Calculated properties

CoGe3La [I4mm] by optB88-vdW → mean density of states in a window of roughly ±0.2 eV centred on E_F 0.388 states/eV per atom
CuHfW [P4/nmm] by MS-PBEl → mean density of states in a window of roughly ±0.2 eV centred on E_F 0.449 states/eV per atom
TiPd7 [Fm-3m] by HSE → mean density of states in a window of roughly ±0.2 eV centred on E_F 0.606 states/eV per atom, G_VRH 65.73 GPa, VRH Young's modulus 176.2 GPa, elastic constant C11 229.2 GPa, elastic constant C12 162.1 GPa, elastic constant C44 102.8 GPa
Au2Br3Cl [Pm] by HISS (remark: doubtful: the run may have ended in a false, metastable or unconverged electronic or spin state) → mean density of states in a window of roughly ±0.2 eV centred on E_F 0.607 states/eV per atom
Au2Pt3 [P-3m1], +1% biaxial strain in the (11-20) plane by mBEEF → mean density of states in a window of roughly ±0.2 eV centred on E_F 0.849 states/eV per atom, total energy per atom referenced to zero strain 2.846 meV/atom, avg. in-plane stress (+ = tension) 3.038 GPa
MgSnTe2 [R-3m], at 0.5 GPa by BLYP → mean density of states in a window of roughly ±0.2 eV centred on E_F 0.021 states/eV per atom
Al3PdSc3Si2 [P-62m] by GGA-PBEsol → mean density of states in a window of roughly ±0.2 eV centred on E_F 0.414 states/eV per atom, G_VRH 75.16 GPa, VRH Young's modulus 185.1 GPa, elastic constant C11 195.4 GPa, elastic constant C12 69.89 GPa, elastic constant C13 75.43 GPa
BaPdSiZn2 [I4mm], +1.5% shear strain between [110] and [001] by r2SCAN+D3(BJ)-ATM → mean density of states in a window of roughly ±0.2 eV centred on E_F 0.430 states/eV per atom, total energy per atom referenced to zero strain 0.547 meV/atom, shearing stress 0.578 GPa